First-principles data

Within r²SCAN, Ti₂Ta₄Ga₃C₃ (C2/c) is found to have a Fermi-level density of states g(EF) in the presence of SOC of 0.27 per eV per atom. WIr3 (Pmmn) was studied in r²SCAN, where its Fermi-level density of states g(EF) in the presence of SOC equals 0.55 per eV per atom and its E_coh (SOC) equals 7.02 eV atom⁻¹. FePt (C2/m) was studied in r²SCAN, where its Fermi-level density of states g(EF) in the presence of SOC equals 0.66 per eV per atom and its E_coh (SOC) equals 5.14 eV atom⁻¹. HfZr₃S₆ (C2/m) was studied in r²SCAN, where its Fermi-level density of states g(EF) in the presence of SOC equals 0.45 per eV per atom and its E_coh (SOC) equals 5.88 eV atom⁻¹.